DFT results

PET-MAD-S 1.6 (machine-learned potential) run on Ga3AlAs2Bi2 (P3m1) finished: G_VRH = 30.40 GPa, Young's modulus (Voigt–Reuss–Hill average) = 76.38 GPa, elastic modulus C11 = 94.91 GPa, elastic modulus C12 = 36.18 GPa, elastic modulus C13 = 23.34 GPa, elastic modulus C33 = 114.5 GPa